At the PBEsol level, GeTi3O8 (P-4m2) (lattice fixed to that of HfTi3O8) shows a mean nearest-neighbor separation of 1.953 Å and a mean Ge-site bond distance (CN = 6) of 1.944 Å.

At the PBE level, BaSrScNbO6 (P4/nmm) (-3.6% uniaxial strain along [110], other dimensions held) shows a mean nearest-neighbor separation of 2.137 Å, a shortest Ba–neighbor distance in the first coordination shell of 2.784 Å and a maximum first-shell Ba–neighbour separation r_max of 3.008 Å.

According to r2SCAN, a 2D sheet of BiAs5Se2Te7 has a mean nearest-neighbor separation of 2.685 Å, a z_max − z_min of the atomic positions of 7.505 Å, a lattice parameter a of 4.047 Å, a unit-cell edge length b of 21.27 Å and a mean As-site bond distance (CN = 6) of 2.916 Å.

According to rev-vdW-DF2, a 2D sheet of ordered SnCdS1.5Te0.5 (lattice fixed to that of Sn2Ge2S3Te) has a mean nearest-neighbor separation of 2.645 Å, a z_max − z_min of the atomic positions of 8.444 Å and a first-shell ⟨d⟩ at the Cd site of 2.595 Å.